First-principles data

When the reaction O-H* + MoO2Cl2 → O-MoO2Cl* + HCl at a full inhibitor layer of 1,2,4-triazole (bound by triazole + OH* → C2H2N3* + H2O; 3.4 per nm²), less one molecule per cell, on amorphous SiO₂ with 4.1 OH/nm² (cell footprint 1.45 nm²) is calculated with r²SCAN+rVV10 (remark: not checked against measurements; one patch of a glass that a learned potential made; the slab has a lower form), the energy of the transition state with respect to the separated reactants is -0.18 eV, the barrier height measured from the adsorbed state is 0.91 eV and the overall reaction energy, separated reactants to separated products is 0.09 eV.

We ran r²SCAN+rVV10 on the reaction [C2H5O]* + RuCp2 → C5H5* + [C2H5O]Ru(C5H5) (RuCp2 = bis(cyclopentadienyl)ruthenium) at a full inhibitor layer of ethanol (bound by EtOH → C2H5O* + ½ H2; 5.7 per nm²) on clean (0001) surface of ruthenium (cell footprint 1.57 nm²) (remark: not checked against measurements; a lower path may exist; from a constrained structure, not a true saddle) and found that its energy of the transition state with respect to the separated reactants is 3.01 eV.

We ran rev-vdW-DF2//r²SCAN+rVV10 on the reaction [C5H7O2]* + Mo(MeCp)(CO)2(NO) → [C5H7O2]Mo(MeCp)(CO)(NO)* + CO (Mo(MeCp)(CO)2(NO) = dicarbonyl(methylcyclopentadienyl)(nitrosyl)molybdenum) at a full inhibitor layer of acetylacetone (enol) (bound by Hacac + NH2* → C5H7O2* + NH3; 3.4 per nm²) on amorphous Si3N4 with 4.3 NH2 and 4.3 NH per nm² (1.16 nm² cell) (remark: not checked against measurements; from a constrained structure, not a true saddle; its edge-sharing tetrahedra may be unusually reactive; one patch of a glass that a learned potential made; the slab has a lower form) and found that its energy of the transition state with respect to the separated reactants is 1.07 eV and its barrier height measured from the adsorbed state is 1.63 eV.